First-principles data

solid Fe(C8H10O4)(CO)3 (C8H10O4 has SMILES C=C(C(=C)C(=O)OC)C(=O)OC), molecular solid crystallizing in P21/c, primitive cell containing 4 formula units | r2SCAN-D4//rev-vdW-DF2 (remark: the same calculation in rev-vdW-DF2 missed its lab check on differences between like compounds; melting and decomposition are ignored; this method overstates metal-organics' vapor pressures, on average over tenfold) | log10 of the vapor pressure in Pa at 25 °C: -0.3 | log10 of the vapor pressure in Pa at 50 °C: 1.0 | log10 of the vapor pressure in Pa at 100 °C: 3.2 | log10 of the vapor pressure in Pa at 150 °C: 4.9 | temperature at which the vapour pressure of the solid reaches 1 Torr: 346 K
solid Au2(C10H17N2)2 (C10H17N2 has SMILES CC1(C)CC2CC(C)(C)[N-]C2=N1), molecular crystal, space group Pbca, Z = 4 | rev-vdW-DF2 (remark: this method missed its lab check on differences between like compounds; melting and decomposition are ignored; this method overstates metal-organics' vapor pressures, on average over tenfold; this functional's sublimation energies depend on the pseudopotentials) | log10 of the vapor pressure in Pa at 25 °C: -10.8 | log10 of the vapor pressure in Pa at 250 °C: 1.0 | log10 of the vapor pressure in Pa at 300 °C: 2.3 | log10 of the vapor pressure in Pa at 350 °C: 3.5 | temperature at which the vapour pressure of the solid reaches 1 Torr: 564 K
solid Pd(C8H11O2)2 (C8H11O2 has SMILES CC(=O)C1=C([O-])CCCC1), molecular crystal, space group Pbca, Z = 4 | rev-vdW-DF2 (remark: this method missed its lab check on differences between like compounds; melting and decomposition are ignored; this method overstates metal-organics' vapor pressures, on average over tenfold; this functional's sublimation energies depend on the pseudopotentials) | log10 of the vapor pressure in Pa at 25 °C: -10.7 | log10 of the vapor pressure in Pa at 225 °C: 0.7 | log10 of the vapor pressure in Pa at 275 °C: 2.2 | log10 of the vapor pressure in Pa at 325 °C: 3.5 | temperature at which the vapour pressure of the solid reaches 1 Torr: 546 K
FeMn2(CO)14(cr), molecular solid crystallizing in C2/m, primitive cell containing 2 formula units | rev-vdW-DF2 (remark: this method missed its lab check on differences between like compounds; melting and decomposition are ignored; this method overstates metal-organics' vapor pressures, on average over tenfold; this functional's sublimation energies depend on the pseudopotentials) | log10 of the vapor pressure in Pa at 25 °C: -0.7 | log10 of the vapor pressure in Pa at 75 °C: 1.9 | log10 of the vapor pressure in Pa at 125 °C: 3.8 | temperature at which the vapour pressure of the solid reaches 1 Torr: 354 K